Calculated properties

half-Heusler MnCoSb (space group F-43m), (331) surface / DFT-r2SCAN / E_surf 1.44 J m⁻²
Sc₂O₂Se (space group P3̄m1, no. 164), temperature: 300 / Boltzmann equation in PET-MAD, on a structure that the potential relaxed and DFT didn't / orientationally averaged κph at T = 300 K from the BTE with MLIP force constants 11.03 W/m-K / largest eigenvalue of the κl tensor at 300 K (MLIP + BTE) 11.70 W/m-K / κL along the lowest-κ direction at 300 K (MLIP, BTE) 9.68 W/m-K / highest-to-lowest directional ratio of lattice thermal conductivity κl at 300 K obtained by solving the BTE with a machine learning potential (MLP) 1.21 / average lattice thermal conductivity without isotope scattering at 300 K from the Boltzmann transport equation with a machine-learned interatomic potential 11.45 W/m-K / mean frequency-normalised phonon linewidth at 300 K from MLIP-based Boltzmann transport 1.46 %
sillenite Bi₁₂AlO₂₀ / DFT-r2SCAN / polarization-dependent reflectance difference (633 nm) 0 points / imaginary part of the interband dielectric function averaged over 800–2500 nm 0.7 / average C_abs/V of a small sphere in water (λ = 700–1350 nm) 1.39 μm² per μm³ / average C_abs/V of a small sphere in water (λ = 400–700 nm) 0.6 μm² per μm³
Heusler Ni₂TaAl / revTPSS / formation energy -0.45 eV per atom
BeSnAsP (space group I2₁2₁2₁, no. 24) / DFT-r2SCAN / bulk elastic modulus 73 GPa
AlZr₃N₂ (space group P6₃/mmc, no. 194) / DFT-r2SCAN / formation energy -1.45 eV per atom
Zr₃TaN₂ (space group Cmcm, no. 63) / r2SCAN, from the optical spectrum / Drude plasma frequency 4.15 eV
Ag₂Au₃Zn₃ (space group P4mm, no. 99) / Meep, on r2SCAN / wire grid polarizer contrast ratio at 193 nm 11.0 dB / wire-grid transmission for the passed polarisation at 193 nm 23 %
La₃BiTe₂ (space group Cmmm, no. 65) / r2SCAN+rVV10 / bulk elastic modulus 58 GPa
trigonal BaSi2 (space group P-3m1) / anisotropic Eliashberg theory in r2SCAN / anisotropic Migdal–Eliashberg critical temperature Tc (r²SCAN, SOC-corrected where applicable) 0.1 K
Zn₄SeS₃ (space group Pmn2₁, no. 31) / Boltzmann equation in r2SCAN+rVV10 / ratio of coherence conductivity κc to total lattice thermal conductivity κL at 300 K (BTE with the r2SCAN functional) 0.89 % / max/min LTC anisotropy at 300 K (DFT-r2SCAN + BTE) 1.04 / κ_lat along the lowest-conductivity axis (T = 300 K, BTE, r²SCAN) 19.81 W/m-K / r2SCAN BTE mode-averaged phonon linewidth normalized by frequency at 300 K 1.43 % / isotropic average of the lattice thermal conductivity tensor at 300 K (Boltzmann transport, r2SCAN meta-GGA) 20.18 W/m-K
defect chalcopyrite zinc aluminum telluride / r2SCAN+rVV10 / formation energy -0.55 eV per atom
Ho₅Tl₂Sb₂ (space group Cmce, no. 64), wavelength: 633, thickness: 10 / PBEsol, for the best-conducting or the mean polarisation (remark: above a zero of ε1 at 0.38 eV that is too damped to count) / energy of the lowest-lying plasmon mode for the most conducting or the mean polarization 13.46 eV
potassium fluoroselenite (KSeO₂F) (space group P2₁/m, no. 11) / r2SCAN+rVV10 / V/N 17.6 A^3/atom
calcium gallium sulfide (CaGa₂S₄) (space group Cccm, no. 66) / strained cells' levels (r2SCAN, without spin-orbit coupling) / deformation potential Ξ of the conduction band 1.5 eV
La₂O (space group R3̄m, no. 166) / r2SCAN+rVV10 (remark: the magnetic order is undecided) / net magnetization 0.05 μB/atom